Calculated properties

| formula | system | theory | remark | result |
|---|---|---|---|---|
| isolated Sr atom on free-standing monolayer h-BN with a 55-77 Stone-Wales defect | landing site when arriving from above | r2SCAN+rVV10 | the atom heals the defect | Bader charge of Sr 1.52 e; Hirshfeld moment of Sr 0.00 μB; net spin moment 0.0 μB; shortest Sr-N distance 2.25 Å; shortest Sr-B distance 2.60 Å |
| monoclinic hafnia | complex of a Sr-on-Hf substitution and a N-on-O substitution, charge -1, on the O site with 3 Hf at 2.04 to 2.14 Å, atom: Sr with 6 O at 2.27 to 2.64 Å and 1 N at 2.68 Å, part of the defect | r2SCAN | - | Bader charge of Sr (ground state) 1.60 e |